Calculated properties

GGA-PBEsol predicts that Ti5Fe4Rh (P4/mmm) (remark: doubtful) has a spin polarization ratio near the Fermi energy of 19.99 % and a highest spin magnetic moment among all atomic sites of 0.281 Bohr magnetons.
r2SCAN meta-GGA gives a (111) film of Ir3Rh (about 9 Å thick, with Fe for the outermost Rh) a spin polarization ratio near the Fermi energy of 4.95 % and a highest spin magnetic moment among all atomic sites of 3.454 Bohr magnetons.
GGA-PBEsol gives a neutral ytterbium monovacancy (V_Yb) in C15 YbFe2 (24-atom cell) a spin polarization ratio near the Fermi energy of -42.20 %, a total magnetic moment per cell of 28.32 Bohr magnetons and a highest spin magnetic moment among all atomic sites of 1.776 Bohr magnetons.
BEEF-vdW gives the (11-20) surface of CoAg3Cu2 (P3m1) (6.8 Å film) (remark: doubtful) a spin polarization ratio near the Fermi energy of -42.20 %.
vdW-DF-C09 predicts that the PtNi2Cu3 (010) surface (Cm) (3.9 Å film) (remark: doubtful) has a spin polarization ratio near the Fermi energy of -44.17 %.
GGA-PBEsol gives substitutional iron on the magnesium site (Fe_Mg) in MgCu2O3 (Pmmn) (1 in 8) a spin polarization ratio near the Fermi energy of -10.39 %, a total magnetic moment per cell of 4.077 Bohr magnetons and a highest spin magnetic moment among all atomic sites of 3.565 Bohr magnetons.
GGA-PBEsol gives the GdCu2Ge2 (100) surface (I4/mmm) (4.0 Å film) a spin polarization ratio near the Fermi energy of -19.28 % and a highest spin magnetic moment among all atomic sites of 6.941 Bohr magnetons.
GGA-PBEsol predicts that Ce2NiGa10 (I4/mmm) (remark: doubtful) has a spin polarization ratio near the Fermi energy of 47.44 %.